Computed values

r²SCAN+rVV10 run on amorphous Si₂N₂O with NH₂, OH and NH surface densities of 1.7, 3.4 and 3.4 nm⁻², respectively, etch step (*NH)2(*O)Si(OH) + H2O(g) → (*NH)2Si(OH)2 + *OH (H2O breaking the Si-O back bond), at the Si that starts bonded to O at 1.62, O at 1.66, N at 1.70 and N at 1.73 Å, whose 1.66 Å bond breaks, 1.18 nm² cell (remark: its edge-sharing tetrahedra may be unusually reactive; one patch of a glass that a learned potential made; one site of one small amorphous model; the surface is metastable, as it has a lower form) finished: outward dipole moment of the cell with the products adsorbed, relative to the unreacted surface = -0.15 e Å
r²SCAN+rVV10 run on bare GaSb(110), etch step CH2F2(g) → CH2F (on 1 Sb) + F (on 1 Ga) (CH2F2 breaking its C-F bond), 1.58 nm² cell finished: dipole change Δμ per cell along the outward surface normal (TS minus starting surface) = -0.05 e Å, outward dipole moment of the cell with the products adsorbed, relative to the unreacted surface = -0.27 e Å
r²SCAN+rVV10 run on hydroxylated bixbyite-type In₂O₃(111), 3.4 bridging OH/nm², etch step *In + *OH + HCl(g) + H2O(g) → *In-Cl + H2O(g) + H2O(g) (HCl turning OH into H2O, with H2O as the proton's relay), 1.78 nm² cell finished: shift in the out-of-plane dipole per cell relative to the pre-step surface (positive toward vacuum, after reaction and loss of any volatile product) = -0.33 e Å
r²SCAN+rVV10 run on (0001)-oriented β-Si₃N₄ covered by NH₂ and NH species at respective areal densities of 6.0 and 6.0 per nm², etch step (*N)HfF3 + HF(g) + H2O(g) → *NH + HfF4(g) + H2O(g) (HF breaking the last Hf-N back bond, with H2O as the proton's relay; once the site has reacted with 2 HF; Hf in place of the reacting Si atom; the site also has a dative bond to *NH2), 1.50 nm² cell finished: shift in the out-of-plane dipole per cell relative to the pre-step surface (positive toward vacuum, after reaction and loss of any volatile product) = 0.69 e Å